rev-vdW-DF2 predicts that the dissociation of adsorbed TiNBr3 into adsorbed TiBr3 and adsorbed N on the N/Ti-terminated (100) surface of TiN (remark: the saddle has no imaginary mode on a rigid slab) has a TS Ti···N distance (bond cleavage) of 2.89 Å, a total net Bader charge of the adsorbed species in the TS geometry of -1.07 e and a ZPE correction to the forward barrier of -0.02 eV.